Computed values

| Formula | Symmetry | Theory | Result |
|---|---|---|---|
| tetragonal YZrBi | P4/nmm, #129 | DFT-r2SCAN | average spin moment per Y atom including induced moments 0.32 μ_B; average spin moment per Zr atom including induced moments 0.19 μ_B |
| monoclinic AgCu2HS2O10 | C2/m, #12 | r2SCAN + spin-orbit coupling | spin-splitting energy ΔE (VB) 0.00 meV; spin-splitting parameter α of the valence band 0.00 eV Å; spin splitting ΔCB 0.00 meV; SOC-induced spin-splitting parameter α (conduction band) 0.00 eV Å |
| monoclinic Y3Zn4Sn2 | C2/m, #12 | DFT-r2SCAN | real dielectric function ε1(633 nm) 1.1; imaginary part of the dielectric function at 633 nm 18 |
| monoclinic NaLiNpS3 | P21/m, #11 | r2SCAN shifted to the HSE06 gap | static index of refraction (electronic only) 2.28; optical dielectric constant 5.20; n at 589 nm 2.45; optical anisotropy Δn in the long-wavelength limit 0.193; Δn at 589 nm 0.278; direct absorption onset at α = 1 μm⁻¹ 2.54 eV |
| trigonal Ni7Au2 | P-31m, #162 | DFT-r2SCAN | interband part of Im ε(ω) at a photon energy of 0.5 eV 85; interband part of Im ε(ω) at a photon energy of 0.75 eV 46; interband part of Im ε(ω) at a photon energy of 1 eV 33; interband part of Im ε(ω) at a photon energy of 1.25 eV 26; interband part of Im ε(ω) at a photon energy of 1.5 eV 27; interband part of Im ε(ω) at a photon energy of 2 eV 17 |
| orthorhombic Zr3InS | Cmcm, #63 | DFT-r2SCAN | mean Bader effective charge QB of Zr 1.12 e; mean Bader effective charge QB of In -1.53 e; mean Bader effective charge QB of S -1.83 e |
| trigonal Fr3RbTe2O8 | P-3m1, #164 | DFT-HSE06 | calculated E_gap 4.71 eV |
| rhombohedral Ti2Ni2Zn3 | R-3m, #166 | DFT-r2SCAN | Drude plasma energy ħΩ_p 2.16 eV; RMS Fermi velocity 2.79 ×10⁵ m/s; ρλ 31.6 ×10⁻¹⁶ Ω m²; ħω_p,min 2.10 eV; plasma frequency along the direction where it is highest 2.29 eV; ρλ along the most favorable axis 28.2 ×10⁻¹⁶ Ω m² |
| clinopyroxene CaCoSi2O6 | - | r2SCAN+U | elastic constant C44 70.6 GPa; elastic constant C55 50.7 GPa; elastic constant C66 66.3 GPa; elastic constant C15 21.6 GPa; elastic constant C25 14.3 GPa; elastic constant C35 25.7 GPa |
| trigonal La6InGe2S14 | P3, #143 | DFT-r2SCAN | Ge 4s orbital occupancy per atom 1.3; normalized first moment of the occupied Ge 4s projected density of states about EF -10.92 eV; Ge 4p orbital occupancy per atom 2.1; S 3p orbital occupancy per atom 4.6; normalized first moment of the occupied S 3p projected density of states about EF -4.17 eV |
| monoclinic Ba3Pd4Ag2 | C2/m, #12 | DFT-r2SCAN | Drude plasma energy ħΩ_p 2.95 eV; RMS Fermi velocity 4.39 ×10⁵ m/s; ρλ 27.5 ×10⁻¹⁶ Ω m²; ħω_p,min 2.38 eV; plasma frequency along the direction where it is highest 3.50 eV; ρλ along the most favorable axis 20.5 ×10⁻¹⁶ Ω m² |
| CsAmMo2O8 | Pccm | DFT-r2SCAN | density of states effective mass for electrons 8.1 m_e; effective density of states at the conduction band edge at 300 K 5.8e+20 cm^-3; energy of the next same-spin conduction band above the lowest conduction band 1.51 eV; valence band DOS mass 24 m_e; Nv at 300 K 3e+21 cm^-3; VB1–VB2 splitting in the spin channel of the VBM 0.00 eV |